First-principles data

PET-OMat-S (machine-learned potential) gives breithauptite (NiSb) (space group P6_3/mmc) a min. optical phonon freq. at Γ (imag. as negative) of 129.8 cm^-1.

GGA-PBEsol predicts that CuCd2GaSe4 (space group I-4) has a ΔE_f of -0.50 eV per atom.

GGA-PBEsol predicts that CaTlSbBr5Cl (space group P1) has a cell volume per atom of 35.2 Å³ per atom.

GGA-PBEsol gives Mg3CuAl3Ge2 (space group P-62m) a cell volume per atom of 17.3 Å³ per atom.